DFT results

a free-standing La₂O₃ (0001) thin film of 6 cation layers (hexagonal, P-3m1) (indexed on a 3.9 × 3.9 × 6.1 Å cell, 2×2 cell, bare, doped with 1 Hf for La and 1 N for O per 53 Å² cell, dopants in the second cation layer) was studied in r²SCAN+rVV10 (remark: not checked against measurements), where its solution energy (taking up monoclinic HfO2 and NH3 and giving off hexagonal La2O3 and H2O) equals 3.523 eV per Hf and its change in E_vac(dopant side) − E_vac(far side) due to doping equals 0.15 eV.